[r2SCAN] Li₂GeF₆ (P3̄1m), on the lattice of Li2SnF6: mean nearest-neighbour (NN) spacing = 1.886 Å, average distance from the Ge site to its 6 nearest neighbors = 1.821 Å
[Stillinger-Weber (force field)] CdZn3S2Se2 (Amm2): bulk modulus B = 78 GPa
[PBEsol] PbSnSSe (R3m), at 1.5 GPa (remark: without LO-TO splitting): highest-frequency Γ mode without LO–TO splitting = 231 1/cm
[r2SCAN] Ag (Fm-3m), -1.5% biaxial strain in the (111) plane (remark: doubtful): E(ε) − E(0) = 4.528 meV atom⁻¹